[r²SCAN] FeGa3Ni2 (space group P4/mmm): field gradient Vzz (Fe) = -2.35 ×10²¹ V/m², field gradient's asymmetry (Fe) = 0.36, field gradient Vzz (Ni) = -1.23 ×10²¹ V/m², field gradient's asymmetry (Ni) = 0.41, quadrupole coupling size (Ni) = 4.83 MHz, highest NQR line (Ni) = 2.48 MHz
[r²SCAN] Ca2CuTaO6 (space group P21/m): field gradient Vzz (Cu) = -19.2 ×10²¹ V/m², field gradient's asymmetry (Cu) = 0.04, quadrupole coupling size (Cu) = 102 MHz, highest NQR line (Cu) = 51.1 MHz, field gradient Vzz (Ta) = 27.0 ×10²¹ V/m², field gradient's asymmetry (Ta) = 0.90
[r²SCAN+rVV10] GdPo2Tl (space group R-3m): field gradient Vzz (Gd) = -0.72 ×10²¹ V/m², field gradient's asymmetry (Gd) = 0.17, quadrupole coupling size (Gd) = 22.2 MHz, highest NQR line (Gd) = 11.2 MHz, field gradient Vzz (Tl) = -2.65 ×10²¹ V/m², field gradient's asymmetry (Tl) = 0.01
[r²SCAN+U+rVV10] Tl2Cu2MnBr6 (space group C2/m): field gradient Vzz (Tl) = -3.83 ×10²¹ V/m², field gradient's asymmetry (Tl) = 0.37, field gradient Vzz (Cu) = 11.1 ×10²¹ V/m², field gradient's asymmetry (Cu) = 0.03, quadrupole coupling size (Cu) = 58.9 MHz, highest NQR line (Cu) = 29.5 MHz
[r²SCAN] RhSbSe (space group P213): field gradient Vzz (Rh) = -3.87 ×10²¹ V/m², field gradient's asymmetry (Rh) = 0.00, field gradient Vzz (Sb) = 37.3 ×10²¹ V/m², field gradient's asymmetry (Sb) = 0.00, quadrupole coupling size (Sb) = 490 MHz, highest NQR line (Sb) = 147 MHz
[r²SCAN] Co6MgTi5 (space group Immm): field gradient Vzz (Mg) = -0.21 ×10²¹ V/m², field gradient's asymmetry (Mg) = 0.07, quadrupole coupling size (Mg) = 1.01 MHz, highest NQR line (Mg) = 0.302 MHz
[r²SCAN] Zr2Mn2C3 (space group C2/m): field gradient Vzz (Zr) = 8.05 ×10²¹ V/m², field gradient's asymmetry (Zr) = 0.17, quadrupole coupling size (Zr) = 34.3 MHz, highest NQR line (Zr) = 10.2 MHz, field gradient Vzz (Mn) = -5.60 ×10²¹ V/m², field gradient's asymmetry (Mn) = 0.25
[r²SCAN] Ca2Li3Pb3Yb (space group P-6m2): field gradient Vzz (Ca) = -0.66 ×10²¹ V/m², field gradient's asymmetry (Ca) = 0.01, quadrupole coupling size (Ca) = 0.654 MHz, highest NQR line (Ca) = 0.140 MHz